First-principles data

orthorhombic Zr₃SiSe (space group Cmcm, No. 63), under biaxial strain of +1.6% in the (001) plane
functional: MACE-MPA-0 (machine-learned potential)
lowest optical phonon frequency at Γ (imaginary shown as negative): 62.32 cm^-1

BaAuCd3 (space group I4mm)
functional: r2SCAN+SOC
atomic volume: 26.9 Å3/atom

Al2B4N5As (space group R3)
functional: B3PW91
calculated lowest direct band-gap energy E_dir: 4.979 eV

tetragonal Sc₂CS (space group I4̄2d, No. 122)
functional: r2SCAN
lowest optical phonon frequency at Γ (imaginary shown as negative): 113.5 cm^-1
one-third of the trace of the high-frequency dielectric tensor: 9.757
static refractive index n(0) averaged over directions: 3.123

orthorhombic YNiB₂ (space group Amm2, No. 38), with the lattice vectors of YNiC₂
functional: PET-OMat-S (machine-learned potential)
lowest optical phonon frequency at Γ (imaginary shown as negative): 156.4 cm^-1

Rh3P3I5Cl (space group P31m)
functional: r2SCAN+D3(BJ)
atomic volume: 24.8 Å3/atom

rhombohedral KSc₂BiO₆ (space group R3, No. 146), at 8 GPa
functional: PET-MAD-S 1.6 (machine-learned potential)
atomic volume: 12.7 Å3/atom

tetragonal Al₂SbBi (space group P4̄m2, No. 115)
functional: PBEsol
single-crystal elastic constant C33: 71.93 GPa
single-crystal elastic constant C44: 33.00 GPa
Voigt-Reuss-Hill Poisson ratio ν_VRH: 0.274
polycrystalline longitudinal elastic wave velocity vl: 3.981 km s⁻¹
vt (polycrystal): 2.222 km s⁻¹
elastic Debye temperature θD: 235.4 K

monoclinic Al₂Te₅ (space group Cc, No. 9), with the lattice vectors of In₂Te₅
functional: HSE06+D3(BJ)
calculated bandgap: 1.29 eV

fluorite-type gold dialuminide, under biaxial strain of -1% in the (111) plane
functional: HSE06
remark: without LO-TO splitting
highest-frequency Γ mode without LO–TO splitting: 264 cm^-1

cubic V₆GaSb (space group Pm3̄, No. 200)
functional: HSEsol+SOC
atomic volume: 13.6 Å3/atom

cubic HfNbCr₄ (space group F4̄3m, No. 216), under biaxial strain of +3% in the (110) plane
functional: v2-sregTM
DOS near EF (about ±0.2 eV): 0.657 states/eV per atom

monoclinic HfGe₃O₈ (space group P2/m, No. 10)
functional: HSE06
calculated bandgap: 3.44 eV

trigonal ordered Cd₀.₇₅Zn₀.₂₅Se₀.₆₂₅Te₀.₃₇₅ (space group P3m1, No. 156)
functional: HSE06
calculated lowest direct band-gap energy E_dir: 0.891 eV
harmonic average of the effective mass of holes over crystal directions: 0.340 m0

monoclinic Sr₂CrNbO₆ (space group C2/m, No. 12)
functional: r2SCAN
remark: not the ground state
lowest optical phonon frequency at Γ (imaginary shown as negative): 31.25 cm^-1

Ga3AlPAs3 (space group R3m), +1.2% biaxial strain in the (11-20) plane
functional: PBEsol
calculated bandgap: 0.71 eV

Sn5Si7 (space group Cm)
functional: PBEsol
remark: without LO-TO splitting
highest-frequency Γ mode without LO–TO splitting: 466 cm^-1

tetragonal Ni₂ZnGe (space group P4/mmm, No. 123)
functional: HSE06
heat of formation: -0.27 eV/atom

VW3 (space group Immm)
functional: PBEsol
Voigt-Reuss-Hill Poisson ratio ν_VRH: 0.305
polycrystalline longitudinal elastic wave velocity vl: 5.295 km s⁻¹
vt (polycrystal): 2.805 km s⁻¹
elastic Debye temperature θD: 378.5 K

cubic PtCd₂ (space group Fm3̄m, No. 225)
functional: HSE06
remark: without LO-TO splitting
highest-frequency Γ mode without LO–TO splitting: 131 cm^-1

tetragonal MgSc₂Zr (space group P4mm, No. 99)
functional: LAK
DOS near EF (about ±0.2 eV): 0.998 states/eV per atom
average electron speed at the Fermi level: 2.409 10⁵ m/s

rock-salt yttrium(III) nitride, under biaxial strain of +1.5% in the (001) plane
functional: r2SCAN
lowest optical phonon frequency at Γ (imaginary shown as negative): 143.8 cm^-1

tetragonal BaMgAu₂Sn (space group I4̄m2, No. 119)
functional: r2SCAN
density ρ: 8.757 g/cm³
average nearest-neighbor distance: 2.948 Å
unit cell dimension a: 4.628 Å
length of lattice vector c: 11.94 Å
average Ba-site bond length (16 nearest neighbors): 3.672 Å

orthorhombic Y₂PtAg (space group Amm2, No. 38)
functional: PBEsol
atomic volume: 22.5 Å3/atom